At the r2SCAN level, CrB-type TaB shows a bare Drude plasma energy of 5.13 eV, a minimum principal-axis bare plasma energy ħω_p,min of 4.42 eV, a lowest plasmon energy of 23.39 eV, a negative of the ratio of the real to the imaginary part of the permittivity at 633 nm of 0.03, a solar absorptivity of the opaque material of 42 % and a visible transmittance T_vis at a film thickness of 10 nm of 24 %.